First-principles data

According to r2SCAN+rVV10 on rescaled PBEsol geometries, triangular Ir_6 adatom clusters on the (111) surface of iridium (Ir) (Fm-3m, no. 225) (non-reconstructed, each a single atomic layer continuing the substrate stacking, 6×6 surface unit cell, one A-step terminated (square microfacets), one B-step terminated (triangular microfacets)) (remark: not checked against measurements; includes the corners and the periodic images) has an island energy difference ΔE (A-type minus B-type steps) of 552 meV and an excess energy of the island bounded by A steps over that bounded by B steps, per atomic spacing of total edge length of 53.1 meV.